Simulation summary

scalar-relativistic r²SCAN run on Xe–Hf pair (neutral atoms, isolated), lowest electronic state found, unrestricted calculation (remark: spin-contaminated, so the true ground state's may differ) finished: 2M_S at R = 2.4 Å = 2
PBEsol with spin–orbit coupling + Landauer transport run on Co at the Σ3 STGB (boundary plane (111), tilt axis [1-10]) in bcc W, interstitial solute, 1.44×10¹⁴ atoms/cm² (remark: the same calculation in r2SCAN missed its lab check on pure metals' clean boundaries; may not be converged) finished: ΔRA relative to the clean boundary = -0.19 fΩ m², specific resistance (resistance × area) = 1.25 fΩ m², 1 − T̄ (T̄ = mean electron transmission probability) = 49.7 %, ballistic Landauer conductance per unit area = 0.3972 ×10¹⁵ S/m²
HSE06//r²SCAN+rVV10 run on initially bare Si0.5Ge0.5(100), with buckled dimers (p(2×2)), after adsorbing 6.5 HF per nm², removal of one surface atom as SiF3(g), 1.23 nm² slab cell (remark: not checked against measurements; a rebuilt layer, which a real surface needn't reach; an upper bound; one random arrangement of the alloy) finished: energy cost of removal at the easiest site found, with any ligands abstracted from the surface = 2.42 eV
r2SCAN run on amorphous In-Ga-Sn oxide (In:Ga:Sn = 1:1:1) (remark: a learned potential made the glass; not checked against measurements) finished: population of 4-fold Sn sites as a share of all Sn = 1 %, population of 5-fold Sn sites as a share of all Sn = 25 %, population of 6-fold Sn sites as a share of all Sn = 74 %
LAK run on Pd16S7 (I-43m), crystal structure from r2SCAN finished: average carrier speed at the Fermi level = 1.86 ×10⁵ m/s
ωB97M-V/SMD//B3LYP-D4 run on the first transition state in the aqueous cleavage of the Si-N bond of Si(NH2)3-N(CH3)SiH3 (a cluster model of SiCN) by F⁻, 3 further explicit waters, etchant at 1 mol/L, associative path; at this point: Si-F forms finished: Si-N Wiberg bond order (bond to the leaving group) = 0.67, partial charge on the central Si from IAO population analysis = 1.72 e, q_IAO(leaving N) = -1.02 e, Wiberg index of the developing Si···F bond = 0.18
r2SCAN run on InGaZnO4 quenched into the amorphous state at 3 K ps⁻¹, In atom (bonded to 5 O; to 6 O without the defect; 2.54 Å from the defect) at interstitial H (charge +1; as a hydroxyl; nearest metals Ga at 2.3 Å, In at 2.5 Å, In at 2.8 Å, In at 3.1 Å and Zn at 3.2 Å) (remark: not checked against measurements; a learned potential made the glass; without the cell's charged background, about 0.2 eV higher per unit of positive charge; with the core hole its sign may differ) finished: initial-state In 1s core-level binding energy shift relative to the In average in the defect-free film = 0.29 eV, initial-state In 1s core-level shift (CLS) from the same atom's binding energy in the pristine structure = 0.16 eV
HSE06-D3(BJ)//r²SCAN+rVV10 run on α-cristobalite SiO2(101) with 4.9 Si-H per nm², etch step (*O)3SiH + H2O(g) → (*O)3Si(OH) + H2(g) (H2O replacing H), A_cell = 1.63 nm² finished: lowest unoccupied energy level of the slab relative to vacuum after the reaction step and removal of any gaseous product = -0.71 eV
harmonic transition-state theory on rev-vdW-DF2 run on reaction SiOCH(CH2N(CH3)2)(CH3)* → dmap* + Si* on Si-terminated NiSi2(111), dmap: 1-dimethylamino-2-propoxide (remark: this method missed its lab check on barriers; no saddle was found on the path) finished: log10 of the forward rate constant in s⁻¹ at 200 °C = 12.1, log10 of the forward rate constant in s⁻¹ at 300 °C = 12.4, log10 of the forward rate constant in s⁻¹ at 400 °C = 12.6, log10(k_rev/s⁻¹) at 300 °C, per site at unit coverages = 7.4
r²SCAN with HSE06 band edges run on zinc-blende BP (F-43m), Cu on B's site (remark: may be too deep; unreliable, as a larger cell changes the relaxation energy greatly; this method missed its lab check on levels) finished: mean energy of the phonons coupled to electron capture by a center of charge +1 = 63 meV
transition-state theory on r²SCAN+rVV10 run on amorphous Al2O3 with 7.2 OH/nm², MoO2Cl2 adsorbed on a full inhibitor layer of trichloro(propyl)silane (bound by Si(nPr)Cl3 + H* → SiC3H7Cl2* + HCl; 2.7 per nm²), in-plane cell area 1.11 nm² (remark: not checked against measurements; one patch of a glass that a learned potential made; the slab has a lower form; with estimated vibrations) finished: Arrhenius activation energy E_a,des for desorption of the intact molecule, T = 400 °C = 0.59 eV, log10 A (s⁻¹), molecular desorption, 400 °C = 16.4, log10 of the rate constant for non-dissociative desorption in s⁻¹ at 250 °C = 10.7, log10 of the rate constant for non-dissociative desorption in s⁻¹ at 400 °C = 12.0, log10 of the rate constant for non-dissociative desorption in s⁻¹ at 550 °C = 12.8
RPBE//rev-vdW-DF2 run on SiH4(a) + Cl(a) → SiH3(a) + HCl(a) on Mo3Si(110) (Si-terminated) (remark: not checked against measurements) finished: energy of reaction with all species adsorbed separately = 0.95 eV
r²SCAN with spin–orbit coupling + Boltzmann transport with a constant relaxation time run on FeB-type zirconium monosilicide, relaxed using the r2SCAN functional, b the shortest axis and a the longest (remark: the same calculation in r2SCAN missed its lab check on Hall coefficients for a constant mean free path; a component's sign depends on the scattering that is assumed) finished: weak-field ordinary Hall coefficient at 295 K with the magnetic field along the a axis = -16.0 ×10⁻¹⁰ m³/C, low-field Hall coefficient R_0 for H ∥ b at T = 295 K = -28.6 ×10⁻¹⁰ m³/C, low-field ordinary Hall coefficient R_H at 295 K for B ∥ c = -9.10 ×10⁻¹⁰ m³/C, ordinary Hall coefficient R_0 in the weak-field limit at 295 K, averaged over directions (negative for electron-like carriers) = -17.9 ×10⁻¹⁰ m³/C
PBE0-D3(BJ) run on gaseous VCl3(SMe) finished: total dipole moment = 2.75 D, HOMO level = -7.72 eV, computed HOMO/LUMO gap, ΔE_H-L = 3.55 eV, zero-point correction = 113.8 kJ/mol, S°(298 K) = 423 J/(mol K), harmonic wavenumber of the strongest infrared band = 496 cm-1
PBE0-D3(BJ)//ωB97X-D3(BJ) run on gas-phase reaction MoF6 + CH3OH → Mo(CH3O)F5 + HF (remark: the same calculation in ωB97M-V missed its lab check on transition metals' reaction enthalpies) finished: ΔH_rxn at 298 K = -35.6 kJ/mol
ωB97M-V//PBE0-D3(BJ) run on gas-phase reaction Rh(C2H4)2Cp → Rh(C2H4)Cp + C2H4 (remark: not checked against measurements) finished: enthalpy of reaction at 298 K = 158.1 kJ/mol
harmonic transition-state theory on RPBE//rev-vdW-DF2 run on Mo(acac)2 → Mo(acac) + acac (all species adsorbed on Mo(321)), acac: acetylacetonate (remark: an earlier saddle may be higher) finished: log10 of the forward rate constant in s⁻¹ at 200 °C = 13.0, log10 of the forward rate constant in s⁻¹ at 300 °C = 13.1, log10 of the forward rate constant in s⁻¹ at 400 °C = 13.1, log10(k_rev/s⁻¹) at 300 °C, per site at unit coverages = 2.5
rev-vdW-DF2 run on ZrCp(NMe2)3 adsorbed on bare Ti(0001), coverage 0.84 per nm², intact (remark: the same calculation in r2SCAN+rVV10 missed its lab check; the program warned about an electronic state; at best metastable, as a reacted form is lower in r2SCAN+rVV10) finished: adsorbate binding energy E_b (more negative = stronger binding) = -3.40 eV
r²SCAN+rVV10 run on Si(OEt)4 adsorbed on bare Rh(111), molecularly adsorbed at 1.01 per nm² (remark: this method missed its lab check) finished: adsorbate binding energy E_b (more negative = stronger binding) = -1.88 eV
HISS run on Ge dangling-bond defect of the Ge_2O≡Ge type near the interface of GeO2 on Ge(001), 0.9 Å into the Ge from interface 1, total charge 0, reaction: Ge-H + H′2 → Ge-H′ + HH′ (remark: one path at one site in one model; an end point may not be fully relaxed; more than one step, with one saddle converged; not checked against measurements) finished: activation barrier in the forward direction = 2.85 eV, back-reaction barrier, E_b,rev = 3.00 eV
LAK + Landauer transport run on symmetric tilt grain boundary in hcp Ru with tilt axis [1-210] and grain boundary plane (20-25) (remark: the same calculation in r2SCAN missed its lab check) finished: specific resistance (resistance × area) = 0.456 fΩ m², 1 − T̄ (T̄ = mean electron transmission probability) = 44.5 %, ballistic Landauer conductance per unit area = 0.9765 ×10¹⁵ S/m²
scalar-relativistic ωB97M-V run on Tc–Au pair (neutral atoms, isolated), lowest-lying state found, measured from the free-atom dissociation limit (remark: not checked against measurements) finished: pair interaction energy at an interatomic distance of 1.5 Å = 27.05 eV, pair interaction energy at an interatomic distance of 1.6 Å = 17.43 eV, pair interaction energy at an interatomic distance of 1.8 Å = 6.340 eV, pair interaction energy at an interatomic distance of 2 Å = 1.366 eV, pair interaction energy at an interatomic distance of 2.2 Å = -0.888 eV
HSE06 run on monoclinic (P21/c) HfO2 with N on 3.12% of the anion sites and F on 3.12% of the anion sites, stress-free, Hf32O60N2F2 cell (remark: not checked against measurements) finished: average high-frequency dielectric constant ε_∞ = 4.29
LDA run on 5-layer stack of WS2 in AbA BcB CaC AbA CaC stacking, stacking sequence read from the bottom up, capital letters denote anions (remark: not checked against measurements) finished: computed VBM–CBM gap = 0.91 eV